First-principles data

We ran ωB97X-D3(BJ) on the transition state of the gas-phase ligand exchange TiI4 + In(CH3)3 → Ti(CH3)I3 + In(CH3)2I (singlet path) and found that its modulus of the imaginary frequency ω‡ is 77 1/cm and its Hirshfeld charge of the first reactant fragment is 0.17 e.
When the first transition state of Zr-O bond breaking in the aqueous etching of ZrO2 by H3PO4 (modeled with the ZrF3-OZr(OH)3 cluster) (3 further explicit waters, etchant at 1 mol/L, a path on which the metal first binds the new group; at this point: Zr-O forms) is calculated with B3LYP-D4/C-PCM, the modulus of the imaginary frequency ω_i is 61 1/cm and the angle between the incoming and leaving groups at the reaction center is 70 °.
We ran ωB97X-D3(BJ) on the protolysis transition state (RhF6 + CH3CH(CH3)OH → Rh(CH3CH(CH3)O)F5 + HF, gas phase) (quartet path) and found that its modulus of the imaginary frequency ω‡ is 89 1/cm, its Hirshfeld charge of the first reactant fragment is -0.24 e and its integrated spin density on the atoms of reactant 1 is 2.00.
We ran B3LYP-D4/C-PCM on the aqueous OH⁻ cleavage transition state of the Y-O bond in the YCl2(H2O)-OY(OH)2(H2O) cluster model of Y2O3 (3 further explicit waters, etchant at 1 mol/L, hydrolysis; at this point: Y-O breaks) and found that its modulus of the imaginary frequency ω_i is 78 1/cm.
When the transition state of the gas-phase addition RuO4 + HF → RuO3(OH)F (singlet path) is calculated with ωB97X-D3(BJ), the modulus of the imaginary frequency ω‡ is 739 1/cm and the Hirshfeld charge of the first reactant fragment is 0.18 e.
We ran ωB97X-D3(BJ) on the transition state of the gas-phase protolysis Rh(CH2CHCHCH2)Cp + CH3C(O)OH → Rh(CH2CHCHCH2)(CH3C(O)O) + CpH (singlet path) and found that its modulus of the imaginary frequency ω‡ is 1474 1/cm and its Hirshfeld charge of the first reactant fragment is 0.13 e.
We ran ωB97X-D3(BJ) on the transition state of the gas-phase oxidative addition Rh(acac)(cod) + SiH2Cl2 → Rh(SiH2Cl)(acac)(cod)Cl (singlet path; acac: acetylacetonate, cod: 1,5-cyclooctadiene) and found that its modulus of the imaginary frequency ω‡ is 60 1/cm, its r(O–Si) for the extra bond linking the two reactants is 2.05 Å, its O-Si MBO (additional reactant–reactant bond) is 0.40 and its Hirshfeld charge of the first reactant fragment is 0.21 e.
When the transition state in the aqueous cleavage of the Hf-O bond of HfF3-OSi(OH)3 (a cluster model of a silicate of Hf) by acid hydrolysis with H3O⁺ (3 further explicit waters, etchant at 1 mol/L, hydrolysis; at this point: Hf-O breaks) is calculated with B3LYP-D4/C-PCM, the modulus of the imaginary frequency ω_i is 65 1/cm.
When the first-order saddle point along the gas-phase oxidative-addition pathway from MoI4 + H2 to MoH2I4 (singlet path) is calculated with ωB97X-D3(BJ), the modulus of the imaginary frequency ω‡ is 409 1/cm and the Hirshfeld charge of the first reactant fragment is 0.04 e.
We ran ωB97X-D3(BJ) on the transition state of the gas-phase abstraction Nb((CH3)3CN)(N(CH3)2)3 + OH → Nb(CH3C(CH2)(CH3)N)(N(CH3)2)3 + H2O (doublet path) and found that its modulus of the imaginary frequency ω‡ is 1111 1/cm, its Hirshfeld charge of the first reactant fragment is 0.13 e and its integrated spin density on the atoms of reactant 1 is 0.40.
We ran ωB97X-D3(BJ) on the transition state for conversion of AlH(CH3)I and HI into AlHI2 and CH4 by homogeneous vapor-phase protonolysis (singlet path) and found that its modulus of the imaginary frequency ω‡ is 756 1/cm, its r(Al–H) for the extra bond linking the two reactants is 1.92 Å, its Al-H MBO (additional reactant–reactant bond) is 0.14 and its Hirshfeld charge of the first reactant fragment is -0.10 e.
When the transition state of the gas-phase protolysis Si(CH3)3(OH) + H2O → Si(CH3)2(OH)2 + CH4 (singlet path) is calculated with ωB97X-D3(BJ), the modulus of the imaginary frequency ω‡ is 1315 1/cm, the r(Si–H) for the extra bond linking the two reactants is 1.85 Å, the Si-H MBO (additional reactant–reactant bond) is 0.14 and the Hirshfeld charge of the first reactant fragment is -0.02 e.
We ran ωB97X-D3(BJ) on the transition state for gas-phase addition of HF to OsO4 to form OsO3(OH)F (singlet path) and found that its modulus of the imaginary frequency ω‡ is 943 1/cm and its Hirshfeld charge of the first reactant fragment is 0.12 e.
We ran ωB97X-D3(BJ) on the first-order saddle point of the gas-phase OAT reaction Pt(CH2CHCH2)2 + N2O -> PtO(CH2CHCH2)2 + N2 (singlet path) and found that its modulus of the imaginary frequency ω‡ is 640 1/cm and its Hirshfeld charge of the first reactant fragment is 0.21 e.
When the protolysis transition state (Al(C2H5)3 + CH3C(O)OH → Al(CH3C(O)O)(C2H5)2 + C2H6, gas phase) (singlet path) is calculated with ωB97X-D3(BJ), the modulus of the imaginary frequency ω‡ is 852 1/cm and the Hirshfeld charge of the first reactant fragment is -0.08 e.
When the protolysis transition state (TiF4 + CH3C(O)OH → Ti(CH3C(O)O)F3 + HF, gas phase) (singlet path) is calculated with ωB97X-D3(BJ), the modulus of the imaginary frequency ω‡ is 140 1/cm and the Hirshfeld charge of the first reactant fragment is -0.06 e.